Simulation summary

compound	case	method	remark	result
β-Si3N4	B–C complex (B_Si–C_N), charge +1, spin 1/2, on the N site with 3 Si at a mean 1.73 Å, about C1 symmetry, nucleus: Si with 4 N at 1.71 to 1.91 Å, 2.81 Å from the atom with the most spin	DD-PBE0 on HSE06 geometries	the isotropic part lacks core polarization	A_iso(²⁹Si) -55.7 MHz; axial spin-dipolar term b of the ²⁹Si A-tensor (A∥ = a_iso + 2b) -3.82 MHz
amorphous SiO2 with 4.1 OH/nm²	reaction [C7H17NO2Si]H* + Ru(EtCp)2 → [C7H17NO2Si]Ru(EtCp)* + EtCpH (Ru(EtCp)2 = bis(ethylcyclopentadienyl)ruthenium) at a full inhibitor layer of (3-aminopropyl)triethoxysilane (bound by APTES + H* → SiC7H18NO2* + C2H6O; 1.4 per nm²), 1.45 nm² cell	rev-vdW-DF2//r2SCAN+rVV10	not checked against measurements; an unconfirmed saddle; one patch of a glass that a learned potential made; the slab has a lower form	TS energy relative to separated reactants 1.63 eV; barrier height measured from the adsorbed state 2.41 eV